Task: estimate the DFT-r2SCAN result for LaMgSn6 (space group #123).
Answer: interband part of Im ε(ω) at a photon energy of 0.5 eV 174, interband part of Im ε(ω) at a photon energy of 0.75 eV 123, interband part of Im ε(ω) at a photon energy of 1 eV 85, interband part of Im ε(ω) at a photon energy of 1.25 eV 57, interband part of Im ε(ω) at a photon energy of 1.5 eV 40 and interband part of Im ε(ω) at a photon energy of 2 eV 22

Task: estimate the DFT-HSE06 result for YI2F (space group #71).
Answer: computed bandgap 3.3 eV